DFT results

crystal	case	functional	remark	largest free energy barrier at 25 °C measured from the reactants or any preceding minimum [kJ mol⁻¹]	common logarithm of the transition-state theory (TST) rate per bond per second in 1 molar etchant at 25 °C
Si-N bond scission by aqueous HF in Si(NHSiH₃)₂(NH₂)-NHSiH₃ (a model cluster for Si3N4)	microsolvated by 3 extra waters, 1 mol/L etchant, associative route	PBE0-D3(BJ)/SMD//B3LYP-D4	this method missed its lab check; probably overstates the barrier, as another protonated group would leave first; ωB97M-V's Si-N barriers are far below those from measured etch rates	60.9	2.1